DFT results

Formula; Space group; Case; Theory; Remark; Result; experiment
In2SeS; P21/m; sheet, 2 layers; LDA; -; electron affinity 4.24 eV; -
trigonal Ga3N2P; P3m1; neutral gallium-on-nitrogen antisite defect (site 3 of 4), 36-atom host supercell; PBEsol; doubtful; near-Fermi-level density of states (DOS, window half-width ≈ 0.4 eV) 0.193 states/eV per atom; -
tetragonal HfNi4P2; P4_2/mnm; -; LDA; doubtful: it includes the strain energy of another functional's geometry; ΔEf -0.88 eV per atom; -
CsRbPtI6; F-43m; -; BLYP; -; "isotropic aggregate VS 0.986 km/s; ΘD (elastic) 92.63 K"; -
Heusler Ni2MnSn; -; (110) slab, 8.4 Å thick film; LDA; doubtful: it includes the strain energy of another functional's geometry; surface formation energy 1.67 J/m^2; -
monoclinic Li4Sc2TaNbS8; C2/m; -; PBE; -; near-Fermi-level density of states (DOS, window half-width ≈ 0.4 eV) 0.359 states/eV per atom; -
2H-WSSe; -; nanosheet, thickness of 3 layers; PBE+D3(BJ); -; electron band mass 0.61 m_e; -
rock-salt ZrC; -; (110) slab, 9.9 Å thick film; r2SCAN; -; near-Fermi-level density of states (DOS, window half-width ≈ 0.2 eV) 0.238 states/eV per atom; -
monoclinic SnGeS2Se2; Pm; nanosheet, thickness of 2 layers; rev-vdW-DF2; doubtful; electron affinity 6.18 eV; -
vacancy-ordered double perovskite Cs2TeCl6; -; (111) slab, 12.5 Å thick film; PBEsol; -; ionisation energy 6.15 eV; -
trigonal BAlN2; P3m1; (11-20) slab, 7.1 Å thick film; PBEsol; -; ionisation energy 5.00 eV; -
monoclinic TiNbCu2; P2/m; (001) slab, 8.8 Å thick film; PBEsol; -; calculated energy gap 0.00 eV; -
tetragonal TaMoN; P4/nmm; (100) slab, 7.7 Å thick film; PBEsol; -; "mean distance to the closest neighbouring atom 2.096 Å; distance between the top and bottom atomic planes of the slab 6.154 Å; shortest interatomic distance d_min 1.987 Å"; -
hexagonal NaCdP; P6_3mc; indium-for-cadmium substitution, 1 of 8 replaced; HSE06; doubtful; "total magnetic moment per cell 0.500 μ_B; largest local magnetic moment (spin contribution) 0.100 μ_B"; -
hexagonal K2NaSb; P6_3mc; -; PBEsol; -; hole eff. mass (directional harmonic avg.) 0.980 m_e; -
alpha-B6O; -; -; MACE-MPA-0 (machine-learned potential); -; ΔEf -0.78 eV per atom; -
monoclinic Al3Ga2P3As2; Cm; -; PBE; -; hole eff. mass (directional harmonic avg.) 0.245 m_e; -
CsCl-type CsAu; Pm-3m; (110) surface, 15.5 Å film; PBEsol; -; ionisation energy 3.86 eV; CsAu (Pm-3m): ionisation energy = 4 eV (photoemission threshold)
melilite-type La2Si3N4O3; -; (100) slab, 3.9 Å thick film; PBE; -; surface formation energy 1.58 J/m^2; -
monoclinic Na4AuCuP2; C2/m; neutral vacant phosphorus site, 32-atom cell, μi = μi(pure element); PET-OMat-S (machine-learned potential); -; defect formation energy 2.17 eV; -
SiGe2N4; P21/m; neutral Ge vacancy (site 2 of 2), 28-atom cell; PBEsol; -; "average displacement of first-nearest-neighbor atoms away from the defect site 0.023 Å; largest atomic shift in the host crystal 0.198 Å"; -
tetragonal BeO; P4_2/mnm; (001) slab, 6.7 Å thick film; RPBE+D3; -; calculated minimum vertical band gap 5.881 eV; bulk BeO (P63mc): band gap = 10.6 eV
Nb2CP; P63/mmc; -; LAK; -; near-Fermi-level density of states (DOS, window half-width ≈ 0.4 eV) 0.325 states/eV per atom; -
monoclinic Hf2Zr2AuCu; C2/m; -; PBEsol; -; calculated energy gap 0.00 eV; -
Sn3Se5S; -; nanosheet; HSE06@PBE; -; calculated energy gap 1.52 eV; -
monoclinic AlInGaAs3; Cc; -; PET-OMat-S (machine-learned potential); -; volume 25.5 Å^3/atom; -
BaAl4; I4/mmm; -; rSCAN; -; near-Fermi-level density of states (DOS, window half-width ≈ 0.4 eV) 0.241 states/eV per atom; -
rhombohedral MoW2N3; R32; -; PBE; -; near-Fermi-level density of states (DOS, window half-width ≈ 0.4 eV) 0.551 states/eV per atom; -
tetragonal Pb2SSe; P4/nmm; (100) slab, 4.2 Å thick film; r2SCAN; -; ionisation energy 4.97 eV; -
wurtzite ZnO; -; (10-10) slab, 5.7 Å thick film; PBE+D4; doubtful: it includes the strain energy of another functional's geometry; surface formation energy 1.03 J/m^2; -
Ga3P2As; P3m1; (11-20) surface, 7.8 Å film; PBEsol; -; "mean distance to the closest neighbouring atom 2.349 Å; distance between the top and bottom atomic planes of the slab 6.580 Å; shortest interatomic distance d_min 2.319 Å"; -
rock-salt InN; Fm-3m; (110) surface, 8.2 Å film; PBEsol; -; "mean distance to the closest neighbouring atom 2.260 Å; distance between the top and bottom atomic planes of the slab 6.513 Å; shortest interatomic distance d_min 2.206 Å"; -